Calculations on La4CBi2 (space group I4/mmm) with r2SCAN+rVV10 yield a λ$_{dip}$ (reflectance) of 410 nm and a reflectance R(λ$_{dip}$) of 35 %.
Calculations on PdSc$_{2}$NpO$_{8}$ (space group Cmmm, orthorhombic) with HSE06 yield a theoretical energy gap of 2.19 eV.